Formula, Space group, System, Theory, Remark, Result, expt.
Ti2Cr2AlC3, P6_3/mmc, -, r2SCAN, -, density 4.96 g/cm³; formation energy ΔE_cp relative to the most competing phases -2 meV atom⁻¹; DOS at E_F 0.20 per eV per atom, -
LaYPb6, Fm-3m, -, r2SCAN, -, formation energy per atom -0.46 eV/atom, -
Ta2WC3, P-6m2, (10-11) surface, r2SCAN, -, E_surf 2.93 J/m², -
ScGe2, Cmcm, -, r²SCAN+rVV10, with most of the surface rearranged, elongation of the Wulff shape 1.09; flatness of the crystal's equilibrium form 1.01; proportion of the equilibrium particle surface occupied by the dominant facet type 43 %; area-averaged γ of the equilibrium crystal shape (ECS) 1.26 J/m²; E_f of a 5 nm nanoparticle -0.430 eV/atom; sphericity Ψ of the equilibrium particle shape 0.95, -
NdCuCl4, I41/a, (100) surface, r²SCAN+rVV10, -, E_surf 0.37 J/m², -
Mg24Pt16Zn9, R3m, "neutral Pt vacancy, Pt-rich", r2SCAN, -, defect formation enthalpy ΔH_f 0.75 eV, -
SnP2S6, R3, (0001)-oriented surface, "HSE06, as a correction to r²SCAN+rVV10", -, ionization energy of the lowest-energy surface (HSE06) 6.85 eV; electron affinity χ calculated with HSE06 4.55 eV, -
In3Te2, R-3m, -, r²SCAN+rVV10, -, density 6.59 g/cm³; formation energy ΔE_cp relative to the most competing phases 39 meV atom⁻¹; cohesive energy per atom 2.90 eV/atom; DOS at E_F 0.32 per eV per atom, -
V3Rh2B4, Immm, -, r2SCAN, -, atomic volume 9.8 Å^3/atom, -
CuGeAsTe, C2/m, (001) surface, the study of adsorption in HSE06+D4 (starting from r²SCAN's structures), -, adsorption energy E_ads of COOH calculated using HSE06 with the D4 dispersion correction -0.57 eV; adsorption energy E_ads of HCOO calculated using HSE06 with the D4 dispersion correction -0.51 eV; adsorption energy of COOH relative to that of HCOO at the HSE06-D4 level -0.06 eV, -
Y2S3, Fddd, -, HSE06, -, theoretical minimum direct band gap 2.74 eV, "Y2S3 (monoclinic, P21/m): band gap 2.58 eV"
Mg2ZnTe3O12, P2/c, -, HSE06, -, formation energy per atom -1.45 eV/atom, -
InGa5Sb29, P3m1, -, PBEsol, -, formation energy per atom -0.01 eV/atom, -
Ti2Au3N, P-3m1, -, r2SCAN, -, density 13.03 g/cm³; cohesive energy per atom 4.93 eV/atom; DOS at E_F 0.47 per eV per atom, -
PbBe4HfO7, P6_3mc, -, r2SCAN, -, bulk elastic modulus 198 GPa, -
Hf2B2O7, Pnma, -, HSE06, -, atomic volume 9.7 Å^3/atom, -
Zr6Ni7Sn6, P-4m2, -, r2SCAN, -, density 7.98 g/cm³; formation energy ΔE_cp relative to the most competing phases 35 meV atom⁻¹; cohesive energy per atom 5.22 eV/atom; DOS at E_F 0.23 per eV per atom, -
Li3YN2, P-3m1, -, HSE06, -, theoretical E_gap 2.56 eV, -
Fe4Ni5Al10, P4/m, (110)-oriented surface, r2SCAN, -, E_surf 2.04 J/m², -
LaGaTe2, P2_1/m, -, r2SCAN, -, formation energy per atom -1.25 eV/atom, -
Ni6Cu3Ga2Si, I4/mmm, -, r2SCAN, -, bulk elastic modulus 198 GPa, -
Zn2Sn3Ta2O13, P2_1/c, -, r2SCAN, -, net spin moment 0.00 μ_B/atom, -
Mo19Si5B16, P-4m2, -, r2SCAN, -, net spin moment 0.00 μ_B/atom, -
GaAl2As2P, Cmc21, Ge on As's site, "the study of a defect (r²SCAN, against HSE06's band edges, with one trapped carrier's self-interaction removed)", -, "defect formation energy (DFE) with E_F at the center of the band gap, under defect-favoring growth conditions 0.67 eV", -
LaScS3, Pnma, -, r2SCAN, -, density 4.07 g/cm³; formation energy ΔE_cp relative to the most competing phases -26 meV atom⁻¹; cohesive energy per atom 5.75 eV/atom, -
Li4Ho3ScTe8, R-3m, (0001) surface, r²SCAN+rVV10, 4f levels left out, χ (semilocal DFT) 3.09 eV; ionisation energy I at the semilocal level 4.18 eV, -
Ce2Ho3Pa3O16, P-4m2, -, HSE06, -, density 9.38 g/cm³; formation energy ΔE_cp relative to the most competing phases 1 meV atom⁻¹, -
Ti3ReNiCu3, P4mm, -, r2SCAN, -, formation energy per atom -0.32 eV/atom, -
NiPt17S36, P-1, -, HSE06+D3, -, formation energy per atom -0.41 eV/atom, -
Ba10Ni5Ta4O30, R-3m, "(0001)-oriented surface, spin-unpolarized", r²SCAN+U, -, E_surf 0.74 J/m², -
Ca2Nb2O7, P21, -, r2SCAN, -, bulk elastic modulus 124 GPa, -
La3Lu3MoSb2, P-62m, -, r2SCAN, the magnetic order is undecided, net spin moment 0.00 μ_B/atom, -